Crystal  Symmetry  Case  Functional  Remark  Result
pyrite-type PbO2  Pa-3, #205  Al-on-Pb substitution (AlPb), 1/16 substitution  r2SCAN meta-GGA  -  total magnetization of the cell 1.07 Bohr magnetons; largest single-site spin moment (m_max) 0.491 Bohr magnetons
CrIr2Rh  Amm2, #38  neutral missing Cr atom (VCr) (site 1 of 2), relative to the pure elements, supercell of 32 atoms  DFT (PBEsol)  -  ΔEf 2.47 eV
Ir4CoAl5 (110)  P4/mmm, #123  8.4 Å thin film  DFT (PBEsol)  -  magnetic moment 0.01 μ_B/atom
Ni4CuAg2  Cmcm, #63  -  EAM (force field)  -  aggregate shear-wave velocity VS 1.980 km s⁻¹; Debye temperature ΘD from the average sound velocity 280.5 K
NpS2 (001)  P4/nmm, #129  22.4 Å thin film  HSE06 hybrid DFT  -  calculated energy band gap 0.00 eV
Mg3Y2Co2 (100)  Cmmm, #65  3.7 Å thin film  BLYP+SOC  doubtful: it includes the strain energy of another functional's geometry  surface formation energy 0.73 J/m2
Ir (10-11)  R-3m, #166  11.7 Å thin film  SG4  doubtful: it includes the strain energy of another functional's geometry  surface formation energy 2.92 J/m2
ScFeSi  P4/nmm, #129  Co-on-Fe substitution (CoFe), 1/8 substitution  SevenNet-0 (machine-learned potential)  -  substitution energy -0.39 eV